Computed values

* (-111) surface of HfF4, reaction HfH* + F* + SiH4(g) → HfH2* + SiH3F(g) at a top Hf atom (originally bonded to 6 F), 1.78 nm² supercell: rev-vdW-DF2//r2SCAN+rVV10 (remark: not checked against measurements) ligand uptake energy (negative = exothermic) 0.99 eV
* SnF4(001), reaction Sn(NMe2)3* + F* + Ga(NMe2)3(g) → Sn(NMe2)4* + GaF(NMe2)2(g) at a top Sn atom (originally bonded to 6 F), 1.65 nm² cell: r2SCAN+rVV10 (remark: not checked against measurements; a state may be metastable) ligand uptake energy (negative = exothermic) 0.08 eV
* GaN(0001) with 0.75 ML Cl (relative to top-layer Ga), reaction Ga* + Cl* + HNMe2(g) → Ga(NMe2)* + HCl(g) at a top Ga atom (originally bonded to 3 N and 2 Cl), 1.05 nm² supercell: HSE06-D3(BJ)//r2SCAN+rVV10 (remark: not checked against measurements; the polar slab has an unscreened field) ligand uptake energy (negative = exothermic) 1.27 eV
* β-PbF2 (111) facet, reaction Pb* + TMEDA(g) → Pb(TMEDA)* (TMEDA = tetramethylethylenediamine) at a top Pb atom (originally bonded to 7 F), 1.35 nm² supercell: r2SCAN+rVV10 (remark: not checked against measurements) ligand uptake energy (negative = exothermic) -1.14 eV
* surface-fluorinated rutile-type SnO2(110) with an areal F density of 9.3 nm⁻², reaction Sn(CH3)2* + F* + CH4(g) → Sn(CH3)3* + HF(g) at a top Sn atom (originally bonded to 5 O and 1 F), 1.29 nm² supercell: HSE06-D3(BJ)//r2SCAN+rVV10 (remark: not checked against measurements; a state may be metastable; sensitive to the slab's thickness) ligand uptake energy (negative = exothermic) 1.25 eV
* AlN(0001) with 0.75 ML F (relative to top-layer Al), reaction Al(OCH3)* + F* + Si(CH3)3(OCH3)(g) → Al(OCH3)2* + SiF(CH3)3(g) at a top Al atom (originally bonded to 3 N and 3 F), 1.33 nm² supercell: r2SCAN+rVV10 (remark: not checked against measurements; a state may be metastable; the polar slab has an unscreened field) ligand uptake energy (negative = exothermic) -0.58 eV
* Y2O3(111) (bixbyite, Ia-3, fluorinated surface, 3.1 F/nm²), reaction Y* + F* + HI(g) → YI* + HF(g) at a top Y atom (originally bonded to 3 O and 3 F), 1.94 nm² supercell: r2SCAN+rVV10 (remark: not checked against measurements; a state may be metastable) ligand uptake energy (negative = exothermic) 0.07 eV
* (10-14) surface of FeCl2, reaction Fe(CH3)* + Cl* + CH4(g) → Fe(CH3)2* + HCl(g) at a top Fe atom (originally bonded to 5 Cl), 1.50 nm² supercell: RPBE//r2SCAN+rVV10 (remark: not checked against measurements; another spin state is close in energy; includes a rearrangement of the surface; its electronic state is in doubt) ligand uptake energy (negative = exothermic) 1.10 eV
* CdF2(111), reaction Cd* + F* + Zn(C2H5)2(g) → Cd(C2H5)* + ZnF(C2H5)(g) at a top Cd atom (originally bonded to 7 F), 1.50 nm² cell: r2SCAN+rVV10 (remark: not checked against measurements; a state may be metastable) ligand uptake energy (negative = exothermic) 0.86 eV
* BaF2(111), reaction Ba* + TMEDA(g) → Ba(TMEDA)* (TMEDA = tetramethylethylenediamine) at a top Ba atom (originally bonded to 7 F), 1.48 nm² cell: RPBE//r2SCAN+rVV10 (remark: not checked against measurements) ligand uptake energy (negative = exothermic) 0.17 eV
* HfOF2 (amorphous), reaction Hf(C2H5)2* + F* + Zn(C2H5)2(g) → Hf(C2H5)3* + ZnF(C2H5)(g) at a top Hf atom (originally bonded to 6 F), 1.39 nm² supercell: RPBE//r2SCAN+rVV10 (remark: not checked against measurements; one site of one small amorphous model) ligand uptake energy (negative = exothermic) 1.56 eV
* FeF3(01-12) at its fivefold site, reaction Fe(hfac)* + F* + Hhfac(g) → Fe(hfac)2* + HF(g) at a top Fe atom (originally bonded to 5 F), 1.33 nm² cell: r2SCAN+rVV10 (remark: not checked against measurements; a state may be metastable; crowded by its periodic images) ligand uptake energy (negative = exothermic) 1.33 eV
* α-AlF3(01-12) (CN = 5 site), reaction Al(CF3COO)* + F* + CF3COOH(g) → Al(CF3COO)2* + HF(g) at a top Al atom (originally bonded to 5 F), 1.92 nm² supercell: r2SCAN+rVV10 (remark: not checked against measurements; a state may be metastable) ligand uptake energy (negative = exothermic) 0.22 eV
* (110) surface of NiF2, reaction Ni(Me2amd)* + F* + H(Me2amd)(g) → Ni(Me2amd)2* + HF(g) (Me2amd = N,N'-dimethylacetamidinate) at a top Ni atom (originally bonded to 5 F), 1.20 nm² supercell: ωB97M-V//r2SCAN+rVV10 (remark: not checked against measurements; crowded by its periodic images) ligand uptake energy (negative = exothermic) 1.12 eV
* (111) surface of CaF2, reaction Ca(CO)* + CO(g) → Ca(CO)2* at a top Ca atom (originally bonded to 7 F), 1.52 nm² supercell: HSE06-D3(BJ)//r2SCAN+rVV10 (remark: not checked against measurements; a state may be metastable) ligand uptake energy (negative = exothermic) 2.78 eV
* fluorinated α-Al2O3(0001), with 10.2 F per nm², reaction Al(acnac)* + F* + Hacnac(g) → Al(acnac)2* + HF(g) (acnac = 4-iminopent-2-en-2-olate) at a top Al atom (originally bonded to 3 F and 3 O), in a rebuilt form of the surface, 1.37 nm² cell: ωB97M-V//r2SCAN+rVV10 (remark: not checked against measurements; the surface has many rebuilt forms, and lower ones may exist) ligand uptake energy (negative = exothermic) -0.60 eV
* CrF3(01-12) slab at its fivefold-coordinated site, reaction CrCl* + F* + SiCl4(g) → CrCl2* + SiFCl3(g) at a top Cr atom (originally bonded to 5 F), 1.27 nm² supercell: rev-vdW-DF2//r2SCAN+rVV10 (remark: not checked against measurements; a state may be metastable; its electronic state is in doubt) ligand uptake energy (negative = exothermic) -0.35 eV
* LaF3(0001), reaction La* + F* + NH3(g) → La(NH2)* + HF(g) at a top La atom (originally bonded to 9 F), 1.33 nm² cell: HSE06-D3(BJ)//r2SCAN+rVV10 (remark: not checked against measurements) ligand uptake energy (negative = exothermic) 1.42 eV
* (101) surface of ZnF2, reaction Zn* + F* + Hhfac(g) → Zn(hfac)* + HF(g) at a top Zn atom (originally bonded to 5 F), 1.32 nm² supercell: r2SCAN+rVV10 (remark: not checked against measurements) ligand uptake energy (negative = exothermic) -0.71 eV
* bare CuO(111), reaction CuCl2* + PMe3(g) → CuCl2(PMe3)* at a top Cu atom (originally bonded to 3 O), 1.39 nm² cell: HSE06-D3(BJ)//r2SCAN+rVV10 (remark: not checked against measurements; a state may be metastable; r2SCAN+rVV10 distorts this crystal's cell) ligand uptake energy (negative = exothermic) -1.01 eV
* fluorinated MgO(111), with 13.1 F per nm², reaction Mg* + F* + HCl(g) → MgCl* + HF(g) at a top Mg atom (originally bonded to 3 O and 3 F), 1.22 nm² supercell: ωB97M-V//r2SCAN+rVV10 (remark: not checked against measurements) ligand uptake energy (negative = exothermic) 0.66 eV
* (10-10) surface of LaCl3, reaction La(acnac)2* + Cl* + Hacnac(g) → La(acnac)3* + HCl(g) (acnac = 4-iminopent-2-en-2-olate) at a top La atom (originally bonded to 8 Cl), 1.96 nm² supercell: rev-vdW-DF2//r2SCAN+rVV10 (remark: not checked against measurements; a state may be metastable) ligand uptake energy (negative = exothermic) 0.67 eV
* ScF3(100) (6-fold coordinated site), reaction ScI2* + F* + HI(g) → ScI3* + HF(g) at a top Sc atom (originally bonded to 6 F), 1.62 nm² supercell: rev-vdW-DF2//r2SCAN+rVV10 (remark: not checked against measurements; a state may be metastable) ligand uptake energy (negative = exothermic) 1.07 eV
* adsorbate-free β-Ga2O3(010), reaction Ga* + Hhfac(g) → Ga(hfac)* + H* (on O) at a top Ga atom (originally bonded to 3 O), 1.37 nm² supercell: RPBE//r2SCAN+rVV10 (remark: not checked against measurements; a state may be metastable; the surface is metastable, as it has a lower form) ligand uptake energy (negative = exothermic) -1.81 eV
* bare bixbyite Sc2O3(111), reaction Sc(CF3COO)2* + CF3COOH(g) → Sc(CF3COO)3* + H* (on O) at a top Sc atom (originally bonded to 5 O), 1.67 nm² cell: r2SCAN+rVV10 (remark: not checked against measurements; a state may be metastable) ligand uptake energy (negative = exothermic) -2.41 eV
* fluorinated anatase TiO2(101), with 10.3 F per nm², reaction TiH2* + F* + H2(g) → TiH3* + HF(g) at a top Ti atom (originally bonded to 4 O and 2 F), 1.16 nm² supercell: r2SCAN+rVV10 (remark: not checked against measurements; a state may be metastable) ligand uptake energy (negative = exothermic) 2.70 eV
* Ni(111) carrying one adatom, reaction Ni* + CH3COOH(g) → Ni(CH3COO)* + 0.5 H2(g) at the added Ni atom (originally bonded to 3 Ni), 1.30 nm² supercell: RPBE//r2SCAN+rVV10 (remark: not checked against measurements) ligand uptake energy (negative = exothermic) -0.61 eV
* LiF(100), reaction Li* + THF(g) → Li(THF)* at a top Li atom (originally bonded to 5 F), 1.18 nm² cell: HSE06-D3(BJ)//r2SCAN+rVV10 (remark: not checked against measurements) ligand uptake energy (negative = exothermic) -0.66 eV